Computed values

disordered RuO₂ adlayer on Ru(0001) with surface OH coverage of 3.8 per nm² (model of native RuOx on Ru), reaction O-H* + HfCp(OMe)3 → O-Hf(OMe)3* + CpH (HfCp(OMe)3 = (cyclopentadienyl)trimethoxohafnium), A = 1.57 nm², P = 10 Pa / transition-state theory on rev-vdW-DF2//r2SCAN+rVV10 (remark: this method missed its lab check on sticking probabilities; includes a change of the surface's moments; includes a rearrangement of the surface; its electronic state is in doubt; one patch of a glass that a learned potential made; with estimated vibrations) / log10 of the rate constant of the reaction from the adsorbed state in s⁻¹ (250 °C) 0.2
hydroxylated monoclinic HfO2(-111), with 2.3 terminal OH and 2.3 bridging OH per nm², bis(ethylcyclopentadienyl)ruthenium adsorbed on a full inhibitor layer of aniline (bound by aniline + OH* → C6H6N* + H2O; 4.6 per nm²), less one molecule per cell,, 1.31 nm² cell / r2SCAN+rVV10 (remark: not checked against measurements) / molecular adsorption energy (negative if bound) -0.82 eV
amorphous MoO₃ with 4.1 OH/nm² (model of the native oxide on Mo), H2O adsorbed on a full inhibitor layer of acetic acid (bound by AcOH + OH* → C2H3O2* + H2O; 4.1 per nm²), 1.46 nm² supercell / ωB97M-V//r2SCAN+rVV10 (remark: r2SCAN+rVV10 missed its lab check on layers' densities and losses; one patch of a glass that a learned potential made) / molecular adsorption energy (negative if bound) -0.43 eV
bare TiN(100) surface, bis(N,N'-diisopropylacetamidinato)manganese adsorbed, 1.78 nm² supercell / transition-state theory on optB88-vdW//r2SCAN+rVV10 (remark: not checked against measurements) / Arrhenius activation energy of molecular desorption (250 °C) 2.47 eV / log10 of the rate constant of molecular desorption in s⁻¹ (150 °C) -5.8 / log10 of the rate constant of molecular desorption in s⁻¹ (250 °C) -0.2 / log10 of the rate constant of molecular desorption in s⁻¹ (350 °C) 3.6 / log10 of the rate constant of molecular desorption in s⁻¹ (450 °C) 6.3
bare Cu(111) surface, reaction [C4H9S]* + MoO2Cl2 → Cl* + [C4H9S]MoO2Cl at a full inhibitor layer of butanethiol (bound by BuSH → C4H9S* + ½ H2; 6.1 per nm²), less one molecule per cell,, A = 1.48 nm², P = 10 Pa / transition-state theory on rev-vdW-DF2//r2SCAN+rVV10 (remark: not checked against measurements; from a constrained structure, not a true saddle; the top may be a constrained point on the way into the layer; with estimated vibrations) / Arrhenius activation energy of the reaction from the adsorbed state (400 °C) 0.50 eV / log10 of the rate constant of the reaction from the adsorbed state in s⁻¹ (400 °C) 9.5
bare Co(0001) surface, MoCl5 adsorbed on a full inhibitor layer of butylphosphonic acid (bound by BuPO3H2 → PC4H10O3* + ½ H2; 5.4 per nm²), 1.47 nm² supercell / r2SCAN+rVV10 (remark: not checked against measurements; the adsorbed precursor is ionized, so this holds only at about one per cell) / molecular adsorption energy (negative if bound) -0.99 eV
amorphous SiO2 with 4.1 OH per nm², Co(CO)3(NO) adsorbed on a full inhibitor layer of (dimethylamino)trimethylsilane (bound by SiMe3(NMe2) + H* → SiC3H9* + C2H7N; 2.8 per nm²), 1.45 nm² cell, gas at 10 Pa / transition-state theory on rev-vdW-DF2//r2SCAN+rVV10 (remark: not checked against measurements; one patch of a glass that a learned potential made; the slab has a lower form; with estimated vibrations) / log10 of the equilibrium fractional coverage by the intact molecule, ignoring reactions (250 °C) -10.1
bare WC(0001) with W termination, HfCl4 adsorbed on a full inhibitor layer of aniline (bound by aniline → C6H6N* + ½ H2; 3.4 per nm²), 0.88 nm² supercell / r2SCAN+rVV10 (remark: not checked against measurements; the layer has a lower form) / molecular adsorption energy (negative if bound) -0.96 eV
a-Al₂O₃ slab with 7.2 surface OH per nm², reaction C4H10O3P* + H2O → BuPO3H2 + OH* at a full inhibitor layer of butylphosphonic acid (bound by BuPO3H2 + OH* → PC4H10O3* + H2O; 5.4 per nm²), A = 1.11 nm², P = 10 Pa / transition-state theory on rev-vdW-DF2//r2SCAN+rVV10 (remark: r2SCAN+rVV10 missed its lab check on layers' densities and losses; an upper limit; one patch of a glass that a learned potential made; other bonds change too; the loss may only thin the layer; the reference surface relaxed to a lower form; the slab has a lower form) / log10 of the net rate per site in s⁻¹, ignoring competing reactions (150 °C) -7.2 / log10 of the net rate per site in s⁻¹, ignoring competing reactions (250 °C) -5.5 / log10 of the net rate per site in s⁻¹, ignoring competing reactions (350 °C) -4.6 / log10 of the net rate per site in s⁻¹, ignoring competing reactions (450 °C) -4.0
bare Ru(0001) surface, reaction Hf(NMe2)4 → Hf(NMe2)3* + NMe2* (Hf(NMe2)4 = tetrakis(dimethylamido)hafnium) at a full inhibitor layer of butylsilane (bound by SiH3(nBu) → SiC4H10* + H2; 6.3 per nm²), less one molecule per cell,, 1.57 nm² supercell / optB88-vdW//r2SCAN+rVV10 (remark: not checked against measurements; a surface atom is drawn up, over an unknown barrier; from a constrained structure, not a true saddle; the reference layer relaxed to a lower form) / transition-state energy (relative to the separated reactants) 5.94 eV / activation barrier (from the adsorbed state) 6.78 eV / shift of the transition-state energy by the inhibitor (inhibited less uninhibited surface, each at its best site) 8.50 eV
bare Cu(111) versus AlN(0001), with NH₂ on three in four of the top Al atoms and NH₃ on the rest, initial uptake of (cyclopentadienyl)trimethoxohafnium with no inhibitor, precursor pressure of 10 Pa / transition-state theory on rev-vdW-DF2//r2SCAN+rVV10 (no better than guessing on published processes) (remark: this method missed its lab check on sticking probabilities; first steps on ideal surfaces, not a film's selectivity; the limits are for a further step that takes 1 s or no time; this approach missed its lab check on selectivity; uptake on AlN may be too low) / lower limit of log10 of the uptake rate on Cu(111) over that on AlN (350 °C) 7.1
bare Mo(110) surface, reaction Mo(cht)(CO)3 → Mo(cht)(CO)2* + CO* (Mo(cht)(CO)3 = tricarbonyl(cycloheptatriene)molybdenum) at a full inhibitor layer of acetic acid (bound by AcOH → C2H3O* + O* + ½ H2; 3.9 per nm²), less one molecule per cell,, 1.54 nm² supercell / optB88-vdW//r2SCAN+rVV10 (remark: not checked against measurements; a higher saddle may lie on the way) / transition-state energy (relative to the separated reactants) -1.12 eV / activation barrier (from the adsorbed state) 0.36 eV / shift of the transition-state energy by the inhibitor (inhibited less uninhibited surface, each at its best site) 3.53 eV